When Cl on O's site next to La on Al's site in α-Al2O3 [R-3c] (charge 0, spin 1/2, about C1 symmetry) is calculated with HSE (remark: this charge is never the stable one), the net spin on all the Al atoms is 0.28 electrons, the net spin on all the Cl atoms is 0.05 electrons, the net spin on all the La atoms is 0.30 electrons and the net spin on all the O atoms is 0.36 electrons.

When Ru substituting for Al (Ru_Al) in wurtzite aluminum nitride [P63mc] (-2 charge state, S = 3/2, near-C3v symmetry) is calculated with HSE, the net spin on all the Al atoms is 0.24 electrons, the net spin on all the N atoms is 0.49 electrons and the net spin on all the Ru atoms is 2.27 electrons.